Simulation summary

We ran r2SCAN+rVV10 on C₅H₁₀Ag₂N₄S₂ (P2/c) and found that its mean Bader basin volume (Ag) is 21.5 Å³, its mean Bader basin volume (C) is 8.9 Å³, its mean Bader basin volume (N) is 15.3 Å³, its mean Bader basin volume (H) is 5.3 Å³ and its mean Bader basin volume (S) is 26.9 Å³. We ran r2SCAN meta-GGA on Ga₂PdRh₄Fe (P4/mmm) and found that its quadrupole coupling size (Pd) is 67.4 MHz and its highest NQR line (Pd) is 20.2 MHz. When YCu3 (Pmmn) is calculated with r2SCAN meta-GGA, the formation energy is -0.17 eV per atom. When Cu₂NiMg (I4/mmm) is calculated with r2SCAN meta-GGA, the width of hyperbolic range is 0.00 eV and the mean interband ε2 from 800 to 2500 nm is 29. When RhAlBiO₆ (P3̄1c) is calculated with r2SCAN meta-GGA, the mean Bader basin volume (Bi) is 13.7 Å³, the mean Bader basin volume (Al) is 3.1 Å³, the mean Bader basin volume (Rh) is 10.4 Å³ and the mean Bader basin volume (O) is 12.0 Å³. When C₁₀H₈N₆O₄Tl₂ (P2₁/c) is calculated with r2SCAN+rVV10, the electrons per atom (filled shells, O 2p) is 4.5, the band centre from the valence band top (filled shells, O 2p) is -3.72 eV, the electrons per atom (filled shells, N 2p) is 3.1, the band centre from the valence band top (filled shells, N 2p) is -4.53 eV, the electrons per atom (filled shells, H 1s) is 0.7 and the band centre from the valence band top (filled shells, H 1s) is -5.63 eV. When BiSO₄F (C2/m) is calculated with r2SCAN shifted to the HSE06 gap + SOC, the refractive index at 589 nm (nearly perpendicular to the bc plane) is 1.81, the refractive index at 589 nm (at 6° from c) is 1.85 and the refractive index at 589 nm (along b) is 1.87. We ran r2SCAN meta-GGA on InPd₂Sr (R3̄m) and found that its plasma frequency is 6.10 eV, its rms Fermi velocity is 8.74 ×10⁵ m/s, its resistivity times mean free path is 11.9 ×10⁻¹⁶ Ω m², its lowest plasma frequency is 4.01 eV, its highest plasma frequency is 6.91 eV and its resistivity times mean free path along best axis is 9.51 ×10⁻¹⁶ Ω m². When CuFrCl₄ (C2/c) is calculated with r2SCAN+rVV10, the nearest neighbours (Cu–Cl) is 2.16 Å and the nearest neighbours (Fr–Cl) is 3.55 Å. When Sn₂KRbBr₆ (R3) is calculated with r2SCAN+rVV10, the mean Bader basin volume (Rb) is 31.0 Å³, the mean Bader basin volume (K) is 23.4 Å³, the mean Bader basin volume (Sn) is 25.3 Å³ and the mean Bader basin volume (Br) is 42.2 Å³. When Pt₇Sr₂ (R3̄m) is calculated with r2SCAN meta-GGA, the mean Bader charge (Sr) is 1.43 e and the mean Bader charge (Pt) is -0.41 e. We ran r2SCAN+U on NiCu₂Tl₂F₆ (C2/m) and found that its largest spin moment within a sphere is 1.74 μB.